Computed values

[rVV10] MgCd2Cl6 [C2/m], sheet, 3 layers: average electron effective mass = 0.41 m₀
[HSE] ZrVO₄ [P2/c], neutral vanadium vacancy (Vac_{V}), 24-atom cell: calculated largest eigenvalue gap in the neighborhood of the Fermi level = 1.429 eV, calculated HOMO-LUMO gap = 0.407 eV, total spin magnetic moment of the cell = 1 Bohr magnetons, largest local magnetic moment (spin contribution) = 0.417 Bohr magnetons